DFT results

| Crystal | Symmetry | Case | Functional | Remark | Result |
|---|---|---|---|---|---|
| SrGaGe | #194 | - | DFT (r2SCAN) | - | energy released on reaction with solid magnesium 0.40 eV per Mg atom; relative mass increase Δm/m0 for the first Mg uptake step 7.0 % |
| Cu(110)/AgAlTe₂(110) stack | - | - | r2SCAN+rVV10 | this method failed a lab check: work of separation | work of separation W_sep 1.68 J/m² |
| PbSe(100)/CaHI(001) heterointerface | - | - | r2SCAN+rVV10 with HSE06 band edges | - | valence band offset (PbSe relative to CaHI) 2.02 eV; conduction band offset (PbSe relative to CaHI) -1.58 eV |
| NaCa₄B₃N₆ | #229 | - | DFT (r2SCAN) | - | formation energy per atom -1.3 eV atom⁻¹ |
| LiH(100)/Cu₂ZnSnS₄(001) heterointerface, lattice match 2 | - | - | r2SCAN+rVV10 with HSE06 band edges | - | valence band offset (LiH relative to Cu₂ZnSnS₄) -0.769 eV; conduction band offset (LiH relative to Cu₂ZnSnS₄) 1.86 eV |
| Ti₉Se₂(010)/TiSi₂(001) (Fddd) stack | - | - | r2SCAN+rVV10 | - | work of separation W_sep 2.64 J/m²; smallest cross-interface atomic separation 2.51 Å; ΔΦ (Ti₉Se₂ relative to TiSi₂) 0.392 eV |
| RbHoO₂(101̄1)/tetragonal BaTiO₃(110) heterointerface, lattice match 2 | - | - | r2SCAN+rVV10 with HSE06 band edges | 4f levels left out | valence band offset (RbHoO₂ relative to BaTiO₃) -0.0708 eV; conduction band offset (RbHoO₂ relative to BaTiO₃) 1.71 eV |
| ZnO(112̄0)/CuGaS₂(101) heterointerface | - | - | r2SCAN+rVV10 with HSE06 band edges | - | valence band offset (ZnO relative to CuGaS₂) -1.60 eV; conduction band offset (ZnO relative to CuGaS₂) -1.27 eV |
| TeO₂(101)/YOF(0001) stack, lattice match 3 | - | - | r2SCAN+rVV10 | - | work of separation W_sep 0.290 J/m²; smallest cross-interface atomic separation 2.43 Å; interface dipole Δ -0.0159 eV |
| ZnRh₂O₄(111) with a WTe₂(001) overlayer | - | - | r2SCAN+rVV10 with HSE06 band edges | this method failed a lab check: a barrier's change between two metals on one substrate | n-type barrier height 1.75 eV; p-type barrier height 1.18 eV |
| ZnSiAs₂(100)/Ca₃Ti₂O₇(100) stack | - | - | r2SCAN+rVV10 | - | work of separation W_sep 0.474 J/m²; smallest cross-interface atomic separation 1.90 Å; interface dipole Δ 3.17 eV |
| monolayer α-In2Se3 (tetrahedral In down) on Pt(100) | - | - | r2SCAN+rVV10 | the sheet didn't stay whole | unrelaxed interfacial cleavage energy 2.95 J/m²; equilibrium interlayer distance deq 2.04 Å; work function Φ of the contact 5.80 eV; vacuum level shift on adding the 2D layer -0.515 eV |
| Ag₃Sn(100)/Au(100) stack, lattice match 4 | - | - | r2SCAN+rVV10 | - | work of separation W_sep 2.18 J/m²; smallest cross-interface atomic separation 2.67 Å; ΔΦ (Ag₃Sn relative to Au) -0.609 eV |
| vertical ZrSSe/PtTe₂ heterostructure of monolayers | - | - | HSE06 with r2SCAN's spin-orbit shift | unreliable, as it has next to no gap | theoretical Eg(PtTe₂) 0.646 eV; theoretical Eg(ZrSSe) 1.38 eV |
| KH(110)/CuInS₂(110) stack | - | - | r2SCAN+rVV10 | - | work of separation W_sep 1.18 J/m²; smallest cross-interface atomic separation 1.62 Å; interface dipole Δ -3.29 eV |
| Immm LiC(011) on Fm-3m RbBr(100), fit 2 | - | - | r2SCAN+rVV10 | - | work of separation W_sep 0.251 J/m²; smallest cross-interface atomic separation 2.66 Å; interface dipole Δ 0.327 eV |
| Al-ended V₂AlC(0001) (211 MAX structure)–Na(110) interface | - | - | r2SCAN+rVV10 | - | work of separation W_sep 1.00 J/m²; adhesion energy Wad (capped at twice the metal's surface energy) 0.526 J/m²; contact angle (CA) 0 °; interlayer distance at the interface 2.79 Å |
| NdScO₃(100)/GaAs(110) heterointerface | - | - | r2SCAN+rVV10 with HSE06 band edges | 4f levels left out | valence band offset (NdScO₃ relative to GaAs) -3.08 eV; conduction band offset (NdScO₃ relative to GaAs) 1.74 eV |
| hexagonal YSi₂(101̄0)/Sb₂Se₃(100) stack | - | - | r2SCAN+rVV10 | this method failed a lab check: work of separation | work of separation W_sep 0.444 J/m² |
| VN(100)/RbHoS₂(0001) stack | - | - | r2SCAN+rVV10 | - | smallest cross-interface atomic separation 3.12 Å; interface dipole Δ 1.93 eV |
| Ta₂Ni₉Be | #123 | partner: MgO(001), face: (0 0 1) | DFT (r2SCAN) | - | work of adhesion to MgO(001) (r2SCAN) 1.02 J/m² |
| Nb₃S₄(101̄0)/Fe(110) stack | - | - | r2SCAN+rVV10 | - | work of separation W_sep 2.20 J/m²; smallest cross-interface atomic separation 2.21 Å; ΔΦ (Nb₃S₄ relative to Fe) -0.00163 eV |
| FeSbTe | #14 | (111̄) surface | DFT (r2SCAN) | - | surface energy 0.7 J/m² |
| In₀.₇₅Al₀.₁₈₇₅Ga₀.₀₆₂₅P/ZnMgS (Zn fraction 0.3125) heterostructure on a (110) AlAs substrate | - | - | HSE06 with spin–orbit coupling | - | valence band offset (In₀.₇₅Al₀.₁₈₇₅Ga₀.₀₆₂₅P relative to Zn₀.₃₁₂₅Mg₀.₆₈₇₅S) 1.69 eV; theoretical Eg(In₀.₇₅Al₀.₁₈₇₅Ga₀.₀₆₂₅P) 1.90 eV; theoretical Eg(Zn₀.₃₁₂₅Mg₀.₆₈₇₅S) 3.81 eV |